Simulation summary

rev-vdW-DF2//r2SCAN+rVV10 predicts that the ligand transfer F* + BCl3 → Cl* + BFCl2, which hands Cl to a top Hf atom (originally bonded to 6 F) on amorphous HfOF2 (1.39 nm² cell) (remark: r2SCAN+rVV10 missed its lab check on barriers; a lower path may exist; a more strongly bound state lies off this path; one site of one small amorphous model; the barrier may be largely the molecule's release from another site) has an overall barrier (largest rise from any state to a later one, desorption included) of 0.42 eV. HSE06-D3(BJ)//r2SCAN+rVV10 predicts that the reaction AlCl3(g) → AlCl2* + Cl* (dissociative adsorption; AlCl2 goes to the N rest atom and Cl to the Al adatom) at an adatom and the nearest rest atom (bare Al and bare N) on 2×2 Al-adatom reconstruction of clean AlN(000-1) (1.00 nm² cell) (remark: not checked against measurements) has an adsorption energy before reaction (negative if bound) of -5.75 eV and a reaction energy (from the separated reactants to the product) of -6.56 eV. binary-encounter-Bethe (BEB) theory on G0W0 levels//ωB97X-D3(BJ) predicts that gaseous Sn(vinyl) (name: vinyltin) (remark: not checked against measurements) has an electron energy at the peak of the ionization cross section of 56 eV. HSE06 (partly with r2SCAN force constants) + T-matrix and Boltzmann transport predicts that a substitutional Pt impurity at the In site in rhombohedral ZnInGaO4 (indium gallium zinc oxide) (R3m) (ordered model, charge +1, no free-carrier scattering, 1e20 defects/cm³) (remark: the same calculation in r2SCAN missed its lab check on dopants that give free carriers; the defect's scattering is probably a little low; the real, disordered material conducts heat much less well) has a mean phonon-defect scattering rate from the force-constant change alone (0.5 THz) of 0.0091 ns⁻¹, a mean phonon-defect scattering rate from the force-constant change alone (1 THz) of 0.14 ns⁻¹, a mean phonon-defect scattering rate from the force-constant change alone (1.5 THz) of 0.78 ns⁻¹ and a mean phonon-defect scattering rate from the force-constant change alone (2 THz) of 2.7 ns⁻¹. ωB97M-V//ωB97X-D3(BJ) predicts that the gas-phase ligand exchange V(N(CH3)2)4 + AlCl3 → V(N(CH3)2)3Cl + Al(N(CH3)2)Cl2 (remark: not checked against measurements) has a reaction enthalpy at 298 K of -28.1 kJ/mol, a Gibbs energy of reaction at 100 °C and 1 bar of -38.7 kJ/mol, a Gibbs energy of reaction at 200 °C and 1 bar of -41.6 kJ/mol, a Gibbs energy of reaction at 300 °C and 1 bar of -44.4 kJ/mol and a Gibbs energy of reaction at 400 °C and 1 bar of -47.2 kJ/mol. r2SCAN+rVV10 predicts that a C atom (in C4H10Al; bonded to 2 H, C and Al; one of 2 alike) of the adsorbed product of the step O-H* + AlEt3 → O-AlEt2* + C2H6 on hydroxyl-covered hexagonal La2O3(0001) bearing 10.0 OH groups per square nanometer (coverage 0.83 per nm²) (remark: one of several forms of this termination; the surface is metastable, as it has a lower form; the product may have lower forms) has a bond length C-H of 1.10 Å, a bond length C-C of 1.54 Å, a bond length C-Al of 2.00 Å and a height above the adsorbate-free surface's top heavy atom of 2.3 Å. GGA-PBEsol gives randomly distributed substitutional S on Ru sites in hexagonal Ru (ruthenium metal) (P63/mmc) (3.1 per 100 lattice sites) a root-mean-square displacement of the atoms from their lattice sites of 0.08 Å and a largest principal strain against the perfect crystal at equal volume (in any cell, uncertain by up to 2 points) of 0.1 %. B3LYP-D4/C-PCM gives the first intermediate in silicon nitride wet etching, modeled as aqueous Si-N hydrolysis of the SiF3-NHSiF3 cluster with assistance from H3PO4 (3 further explicit waters, etchant at 1 mol/L, associative path; at this point: adduct) a Si-N distance (bond to the leaving group) of 1.730 Å, a Si-O distance (new bond) of 1.710 Å and an angle between the new bond and the bond to the leaving group of 124 degrees. DD-PBE0 on HSE06 geometries gives a substitutional Mn dopant in germanium-I (at the measured lattice, charge -1, spin 2, about Cs symmetry, nucleus: Mn with 4 Ge at 2.46 to 2.50 Å, part of the defect and with the most spin) a net spin on the atom (in its Voronoi cell) of 4.135 electrons. r2SCAN+rVV10 gives the ML HfSe2/ML In2Te3 vdW heterostructure (In2Te3 in the polar α-In2Se3 phase) (2×2 on √3×√3 cells, rotated by 30°, the polar layer strained to fit, the polar layer's dipole towards HfSe2, which lies on its fourfold side) (remark: not checked against measurements; rough, as the gap is nearly or fully closed) a valence band offset (HfSe2's edge minus the polar layer's) of -0.908 eV, a valence band edge of HfSe2 relative to the vacuum below the polar layer of -6.710 eV, a conduction band offset (HfSe2's edge minus the polar layer's) of -0.983 eV and a conduction band edge of HfSe2 relative to the vacuum below the polar layer of -5.785 eV. DFT-LDA gives Fe-doped rocksalt GaN with 8.33% of the cation sites substituted (stress-free, one quasi-random Ga44Fe4N48 cell) (remark: the same calculation in HSE06 missed its lab check; a structure wasn't relaxed in its final electronic state; an electronic state is unsure) a theoretical band gap (counting any defect levels) of 0.00 eV. optB88-vdW//rev-vdW-DF2 gives the reaction Al(iPr-amd)(CH3)* → Al(CH3)* + iPr-amd* on Al/Cu-terminated η2-CuAl(001) (axes b < c < a) (iPr-amd: N,N'-diisopropylacetamidinate) (remark: the same calculation in rev-vdW-DF2 missed its lab check; the barrier may be far too high, as the path may not begin at the reactant's lowest pose) an activation barrier from the adsorbed reactant of 1.40 eV. PBEsol on HSE06 geometries predicts that C on O's site next to C on O's site in monoclinic ZrO2 (P21/c) (charge +1, spin 1/2, on the O site with 3 Zr at a mean 2.09 Å and the O site with 3 Zr at a mean 2.09 Å, about C1 symmetry, nucleus: Zr with 6 O at 2.04 to 2.29 Å and 1 C at 2.36 Å, 3.27 Å from the atom with the most spin) has a net spin on the atom (in its Voronoi cell) of 0.060 electrons. DD-RSH-CAM gives Pt on W's site in WO3 (P21/c) (remark: spin-orbit coupling matters here, and is left out; a charge may not be stable; less sure for a partly filled d or f shell) a transition level above valence band (+1/0) of 1.66 eV and a transition level below conduction band (+1/0) of 2.20 eV. HISS predicts that a substitutional Si impurity at the Al site neighboring the H interstitial in alpha-aluminum oxide (R-3c) (net spin 1 μB at charge -1 and 0 μB at charge -2, in a metastable form at charge -2) (remark: such values missed their lab check) has a vertical photoionization energy (electron release from charge -2) of 3.36 eV and a vertical emission energy if radiative (hole capture at charge -2) of 6.09 eV. LAK ΔSCF on r2SCAN geometries predicts that an added O atom (bonded to 4 Ti at 1.98 to 2.27 Å; 0.3 Å into the electrode from the electrode's outer plane) at interstitial O (0.3 Å into the electrode from the electrode's outer plane) in a stack of TiN(001)/monoclinic HfO2(010)/TiN(001) capacitor with excess oxygen (7.5 atoms/nm²) (remark: atoms' shifts narrowly missed their lab check; one small model of the interface; includes a wider rearrangement of the stack; atoms move off their sites; the shift's zero is unsure by a few tenths of an eV; includes this model's interface dipole) has a core-level O 1s binding-energy shift (relative to the mean line 3 to 5.5 Å from the metal in the monoclinic HfO2(010) without the defect) of -0.25 eV.